At the r²SCAN level, tetragonal LaCu2ZnGa (space group I-4m2) shows an interband ε2 (3 eV) of 8.4 and an interband ε2 (5 eV) of 6.8.
At the r²SCAN level, monoclinic Zr3BS2 (space group C2/m) shows an interband ε2 (3 eV) of 11 and an interband ε2 (5 eV) of 9.0.
At the r²SCAN level, monoclinic NbPd8Zn2 (space group C2/m) shows an interband ε2 (0.5 eV) of 86, an interband ε2 (0.75 eV) of 49, an interband ε2 (1 eV) of 47, an interband ε2 (1.25 eV) of 38, an interband ε2 (1.5 eV) of 35 and an interband ε2 (2 eV) of 35.
At the r²SCAN level, rhombohedral CaAu4Ga2Al (space group R-3m) shows an interband ε2 (0.5 eV) of 79, an interband ε2 (0.75 eV) of 74, an interband ε2 (1 eV) of 51, an interband ε2 (1.25 eV) of 28, an interband ε2 (1.5 eV) of 22 and an interband ε2 (2 eV) of 23.